First-principles data

Q: What does PET-MAD-S 1.6 (machine-learned potential) give for AsGaS2Te (Imm2) (remark: doubtful: it relaxed to a cell whose proportions differ from the given one's by over 8%)?
A: The volume is 28.6 Å³ per atom.